{"formula": "Ni₃Hf", "sg": "R-3m", "xc": "DFT-PBEsol", "average volume per atom [Å³/atom]": 12.4}
{"formula": "Ge₂N₂O", "sg": "Cmc2₁", "case": "neutral O vacancy, calculated in a cell of 30 atoms", "xc": "HSE06@PBE", "calculated largest gap near EF [eV]": 3.966, "calculated gap between the highest occupied and lowest unoccupied levels [eV]": 3.966}
{"formula": "Al₂MnO₄ spinel", "case": "neutral Al vacancy, calculated in a cell of 28 atoms", "xc": "DFT-r2SCAN", "calculated largest gap near EF [eV]": 2.361, "calculated gap between the highest occupied and lowest unoccupied levels [eV]": 0.000}
{"formula": "HfSeTe", "sg": "P3m1", "xc": "optB86b-vdW", "calculated band gap Eg [eV]": 0.00}
{"formula": "Sb₂Se₃", "sg": "Pnma", "case": "two-dimensional crystal, number of layers: 2", "xc": "HSE06@PBE", "conduction band minimum below the vacuum level [eV]": 4.04, "experimental value": "Sb2Se3 (Pnma): electron affinity = 4.15 eV"}
{"formula": "beta-Si₃N₄", "sg": "P6₃/m", "case": "(0001) facet, 5.9 Å thick", "xc": "DFT-PBE", "ionization energy [eV]": 6.14}
{"formula": "cubic SrTiO3", "sg": "Pm-3m", "case": "neutral O interstitial, 40-atom cell, from the pure elements", "xc": "r2SCAN+rVV10", "E_form [eV]": 3.91}
{"formula": "LiAgTaNbO6", "sg": "R3", "xc": "WC", "remark": "doubtful", "directionally averaged hole effective mass (harmonic mean) [mₑ]": 1.884}
{"formula": "GeSi5N8", "sg": "Pm", "case": "neutral N vacancy (site 4 of 8), 28-atom cell", "xc": "DFT-PBE", "remark": "doubtful", "total spin magnetic moment of the cell [μB]": 0.474, "maximum atom-resolved spin moment [μB]": 0.083}
{"formula": "ZrHfAs₄", "sg": "Pmn2₁", "case": "(100) facet, 7.3 Å thick", "xc": "DFT (LDA)", "remark": "doubtful", "density of states within about 0.2 eV of the Fermi energy [states/eV per atom]": 0.267}
{"formula": "zinc-blende CdTe", "sg": "F-43m", "case": "(110) facet, 11.7 Å thick", "xc": "vdW-DF-C09", "calculated smallest valence-to-conduction band gap at the same k-point [eV]": 1.389, "experimental value": "bulk CdTe (F-43m): band gap = 1.5 eV (bulk)"}
{"formula": "TaTiSi₄", "sg": "F222", "xc": "DFT-PBEsol", "cell parameter a [Å]": 4.778, "b [Å]": 8.252, "c lattice constant [Å]": 8.562}
{"formula": "HfSn3O8", "sg": "Pmmm", "case": "Ga substituting for Sn (site 2 of 3), 1 in 6", "xc": "DFT (LDA)", "remark": "doubtful", "total spin magnetic moment of the cell [μB]": 0.323, "maximum atom-resolved spin moment [μB]": 0.031}
{"formula": "3C-AlN", "case": "(110) facet, 18.5 Å thick", "xc": "DFT-PBE", "ionization energy [eV]": 5.59, "experimental value": "AlN (P63mc): ionisation energy = 9.5 eV (air-exposed epitaxial film, unchanged after sputter and anneal, synchrotron ARUPS)"}
{"formula": "GeSiO₄", "sg": "C222₁", "xc": "HSE06@PBE", "calculated smallest valence-to-conduction band gap at the same k-point [eV]": 6.302}
{"formula": "ZnSiCS", "sg": "R3m", "case": "sheet, 2 layers", "xc": "PBE+D3(BJ)", "density of states within about 0.2 eV of the Fermi energy [states/eV per atom]": 0.237}